PBEsol run on La3YO6 [P3m1], As substituting for O (site 4 of 6), 1 in 18 finished: substitution energy = 6.7 eV
vdW-DF-C09 run on In₅AlAs₄P₂ [Pmm2], substitutional silicon on the indium site (site 2 of 3), 1 in 10 (remark: doubtful: it includes the strain energy of another functional's geometry) finished: substitution energy = 0.9 eV
MACE-MPA-0 (machine-learned potential) run on Zr₂NbMoN₄ [Pmm2], substitutional lead on the niobium site, 1 in 4 finished: substitution energy = 3.9 eV
PBEsol run on PtNiCuAl3 [R3m], Au substituting for Ni, 1 in 4 finished: substitution energy = -0.1 eV
PBE+D3(BJ) run on In₂GaAlO₆ [R3], substitutional mercury on the gallium site, 1 in 4 (remark: doubtful: it includes the strain energy of another functional's geometry) finished: substitution energy = 5.8 eV
SevenNet-0 (machine-learned potential) run on La2CuAl7 [P4mm], Ag substituting for Cu, 1 in 4 finished: substitution energy = 0.3 eV
r²SCAN run on Ti₃TaSi₈ [Cm], substitutional hafnium on the titanium site (site 1 of 2), 1 in 6 (remark: doubtful: it includes the strain energy of another functional's geometry) finished: substitution energy = 0.1 eV
PET-OMat-S (machine-learned potential) run on Mo₂S₂SeTe [P3m1], substitutional aluminum on the molybdenum site (site 4 of 4), 1 in 12 (remark: doubtful: it includes the strain energy of another functional's geometry) finished: substitution energy = 2.0 eV
PBE run on TaNb3C3 [R3m], W substituting for Ta, 1 in 4 finished: substitution energy = 1.0 eV
PET-OMAD-S (machine-learned potential) run on luzonite Al₀.₂₅Ga₀.₇₅As, substitutional boron on the gallium site, 1 in 12 finished: substitution energy = 1.4 eV
LAK run on Mg₃S₂Se [P3m1], substitutional tellurium on the sulfur site (site 2 of 2), 1 in 8 (remark: doubtful: it includes the strain energy of another functional's geometry) finished: substitution energy = 1.8 eV
WC run on Mg₂Hg₂SeS₃ [Fmm2], substitutional antimony on the sulfur site (site 1 of 2), 1 in 12 (remark: doubtful: it includes the strain energy of another functional's geometry) finished: substitution energy = 2.8 eV
r²SCAN+D3(BJ) run on W3MoTe8 [Pmm2], Br substituting for Te (site 3 of 4), 1 in 16 finished: substitution energy = 0.2 eV
MACE-MPA-0 (machine-learned potential) run on cubic Mg₂Ge, substitutional phosphorus on the germanium site, 1 in 8 finished: substitution energy = -0.6 eV
rev-vdW-DF2 run on MoSSe [P-6m2], substitutional tantalum on the molybdenum site (next to 6 S), 1 in 8 finished: substitution energy = -0.8 eV
PBEsol run on ScTaN2 [P63/mmc], P substituting for N, 1 in 16 finished: substitution energy = 4.0 eV
r²SCAN+D3(BJ) run on GaZnInO₄ [R3m], substitutional nitrogen on the oxygen site (next to 1 Ga and 3 In), 1 in 16 finished: substitution energy = 5.3 eV
PBE run on ordered W₀.₅Mo₀.₅O₃ [P4/nmm], substitutional niobium on the molybdenum site, 1 in 4 finished: substitution energy = -0.8 eV
PET-OMat-S (machine-learned potential) run on Ba₂AgSi₃ [Fddd], substitutional arsenic on the silicon site (site 2 of 2), 1 in 12 finished: substitution energy = -0.6 eV
MACE-MPA-0 (machine-learned potential) run on ordered Si₀.₃₇₅Ge₀.₆₂₅ [P-43m], substitutional arsenic on the silicon site, 1 in 12 finished: substitution energy = 0.0 eV
optB88-vdW run on WMoSeTe₃ [P-3m1], substitutional sulfur on the tellurium site (site 2 of 3), 1 in 18 (remark: doubtful: it includes the strain energy of another functional's geometry) finished: substitution energy = -1.6 eV
PBEsol run on Gd2O3 [Ia-3], N substituting for O, 1 in 24 (remark: doubtful) finished: substitution energy = 5.4 eV
SevenNet-0+D3(BJ) (machine-learned potential) run on Hf₄SSe₆Te [Pm], substitutional phosphorus on the selenium site (site 4 of 6), 1 in 12 finished: substitution energy = 1.4 eV
BLYP run on B2 ZrRu [Pm-3m], substitutional tungsten on the zirconium site, 1 in 16 (remark: doubtful: it includes the strain energy of another functional's geometry) finished: substitution energy = 2.2 eV